Calculated properties

Crystal & Symmetry & Case & Method & Remark & Result \\
\hline
B2Zr & P6/mmm, #191 & Ru_i diffusion & RPBE on r2SCAN geometries & not checked against measurements & in-plane migration barrier, (001) plane 2.41 eV; 3D migration barrier 2.84 eV; true interstitial energy above the ground-state configuration on a host lattice site 1.79 eV; diffusion barrier between interstitial sites, excluding paths that rest on a host atom's site 0.62 eV \\
theta-Al2O3 & - & Mg_i diffusion, path: the lowest for long-range travel along one line, charge +2 & PBEsol & not checked against measurements & E_mig 0.44 eV \\